DFT results

HSE06+D3 run on AgCuCdSiS₄ [I-4, #82] finished: E_f = -0.6 eV atom⁻¹